Computed values

According to OFR2, a neutral Mg interstitial in tetragonal AgMg2GeTe4 (space group I-42m, no. 121) (32-atom cell, μi = μi(pure element)) (remark: doubtful: it includes the strain energy of another functional's geometry) has a defect formation energy of -1.42 eV.
According to HSE06, a neutral Hf-site vacancy (site 2 of 2) in monoclinic Zr3Hf4N7 (space group C2/m, no. 12) (42-atom cell, μi = μi(pure element)) (remark: doubtful: it includes the strain energy of another functional's geometry) has a defect formation energy of 2.60 eV.
At the r²SCAN level, neutral N in an interstitial position in cubic Ti2NaO4 (space group Fd-3m, no. 227) (28-atom cell, μi = μi(pure element)) shows a defect formation energy of 2.68 eV.
At the PET-OMat-S (machine-learned potential) level, a neutral S vacancy (site 2 of 2) in Pb7S3Se4 (space group C2/m) (42-atom cell, from the pure elements) shows a defect formation energy of 2.01 eV.
According to optB88-vdW, neutral H in an interstitial position in orthorhombic Sn2Zn3O7 (space group Cmc2_1, no. 36) (48-atom cell, μi = μi(pure element)) (remark: doubtful: it includes the strain energy of another functional's geometry) has a defect formation energy of 0.68 eV.
According to r²SCAN, neutral Cr on the Te site (next to 3 Cr and 1 In) in rhombohedral VCr3InTe8 (space group R3m, no. 160) (26-atom cell, μi = μi(pure element)) has a defect formation energy of 2.74 eV.
At the LDA level, a neutral Se-site vacancy (next to 2 Ag and 1 Se) in orthorhombic AgCsSe4 (space group P2_12_12_1, no. 19) (24-atom cell, μi = μi(pure element)) (remark: doubtful: it includes the strain energy of another functional's geometry) shows a defect formation energy of 0.97 eV.
At the PBEsol level, neutral Ge on the Se site in tetragonal CdTl2GeSe4 (space group I-42m, no. 121) (32-atom cell, μi = μi(pure element)) shows a defect formation energy of 2.33 eV.
At the PET-OMat-S (machine-learned potential) level, neutral Sn on the Pd site in tetragonal SnPdPt6 (space group P4/mmm, no. 123) (32-atom cell, μi = μi(pure element)) shows a defect formation energy of -1.39 eV.
At the PBEsol level, a neutral In-site vacancy (site 1 of 2) in tetragonal ordered YIn1.5Al1.5N4 (space group P-4, no. 81) (32-atom cell, μi = μi(pure element)) shows a defect formation energy of 4.55 eV.
At the PBEsol level, neutral Mo on the W site in hexagonal Mo2WSe2Te4 (space group P-6m2, no. 187) (36-atom cell, μi = μi(pure element)) (remark: doubtful: it includes the strain energy of another functional's geometry) shows a defect formation energy of -0.38 eV.
According to MACE-MPA-0 (machine-learned potential), a neutral Zn vacancy (site 1 of 4) in Cd4Zn4Se7Te (space group Pmm2) (32-atom cell, from the pure elements) has a defect formation energy of 1.91 eV.
According to LDA, a neutral P-site vacancy (site 1 of 2) in rhombohedral In7P2As4Sb (space group R3m, no. 160) (42-atom cell, μi = μi(pure element)) (remark: doubtful: it includes the strain energy of another functional's geometry) has a defect formation energy of 2.49 eV.
According to HSE06, neutral H in an interstitial position in tetragonal SnHfO4 (space group P-42_1m, no. 113) (24-atom cell, μi = μi(pure element)) (remark: doubtful: it includes the strain energy of another functional's geometry) has a defect formation energy of 2.02 eV.
According to PBEsol, a neutral Ga vacancy in Ti5GaSb2 (space group I4/mcm) (32-atom cell, from the pure elements) has a defect formation energy of 3.42 eV.
According to SevenNet-0 (machine-learned potential), a neutral vanadium-site vacancy in tetragonal AuV (space group P4/nmm, no. 129) (V-rich environment, 32 atoms per supercell) (remark: doubtful: it relaxed to a cell whose proportions differ from the given one's by over 8%) has a defect formation energy of 1.61 eV.
According to r2SCAN+rVV10, a neutral Ni-on-Cu antisite in RuNiCu (space group P3m1) (27-atom cell, from the pure elements) has a defect formation energy of 0.02 eV.
At the LDA level, a neutral Mg-site vacancy in hexagonal ordered CaMg0.5Zn1.5 (space group P6_3/mmc, no. 194) (36-atom cell, μi = μi(pure element)) (remark: doubtful: it includes the strain energy of another functional's geometry) shows a defect formation energy of 1.44 eV.
According to LDA, a neutral As-site vacancy (4-fold site) in tetragonal Zn2Mg2CsAs3 (space group P-4m2, no. 115) (32-atom cell, μi = μi(pure element)) (remark: doubtful: it includes the strain energy of another functional's geometry) has a defect formation energy of 2.28 eV.
According to BLYP, a neutral Cr vacancy (next to 8 Al and 6 Cr) in CrAl (space group Pnma) (32-atom cell, Al-rich) (remark: doubtful: it includes the strain energy of another functional's geometry) has a defect formation energy of 0.19 eV.
At the HSE06+D3(BJ) level, a neutral Hf vacancy (site 2 of 2) in Hf2Zr2NbS10 (space group P3m1) (45-atom cell, from the pure elements) (remark: doubtful: it includes the strain energy of another functional's geometry) shows a defect formation energy of 7.51 eV.
According to PET-OMAD-S (machine-learned potential), neutral W on the Mo site (site 1 of 2) in trigonal ordered W0.5Mo0.5Se0.75Te1.25 (space group P3m1, no. 156) (36-atom cell, μi = μi(pure element)) (remark: doubtful: it includes the strain energy of another functional's geometry) has a defect formation energy of 0.51 eV.
According to r²SCAN, a neutral O interstitial in AgF3 (space group Im-3) (32-atom cell, F-rich) has a defect formation energy of 1.55 eV.
According to PBEsol, a neutral Al-site vacancy in tetragonal Al2GaZr (space group P4/mmm, no. 123) (32-atom cell, μi = μi(pure element)) (remark: doubtful) has a defect formation energy of 0.67 eV.
At the HSE06 level, a neutral Si-site vacancy in orthorhombic WTiSi (space group Pnma, no. 62) (24-atom cell, μi = μi(pure element)) (remark: doubtful: it includes the strain energy of another functional's geometry) shows a defect formation energy of 4.04 eV.
According to MACE-MPA-0 (machine-learned potential), a neutral Pd-site vacancy in tetragonal PdPt6Fe (space group P4/mmm, no. 123) (32-atom cell, μi = μi(pure element)) has a defect formation energy of 0.93 eV.
At the MACE-MPA-0 (machine-learned potential) level, a neutral In-site vacancy in hexagonal InHf4GeN2 (space group P-6m2, no. 187) (32-atom cell, μi = μi(pure element)) shows a defect formation energy of 1.57 eV.
At the r²SCAN level, a neutral O-site vacancy (next to 2 Al and 1 Nb) in monoclinic AlNbO4 (aluminium niobate) (space group P2/c, no. 13) (48-atom cell, μi = μi(pure element)) shows a defect formation energy of 6.24 eV.
At the MS0 level, a neutral Nb vacancy in Ba2TlNbO6 (space group R-3) (40-atom cell, from the pure elements) (remark: doubtful: it includes the strain energy of another functional's geometry) shows a defect formation energy of 16.22 eV.
According to PBEsol, a neutral C-site vacancy (next to 6 Nb) in rhombohedral Nb2WTi2C5 (space group R3m, no. 160) (40-atom cell, μi = μi(pure element)) has a defect formation energy of 0.30 eV.
At the r²SCAN level, a neutral Os-site vacancy in C15 Os2Th (Os-rich environment, 24 atoms per supercell) shows a defect formation energy of 1.90 eV.
According to r2SCAN+SOC, neutral N in an interstitial position in trigonal Y3SeS2 (space group P-3m1, no. 164) (24-atom cell, μi = μi(pure element)) (remark: doubtful: it includes the strain energy of another functional's geometry) has a defect formation energy of -0.92 eV.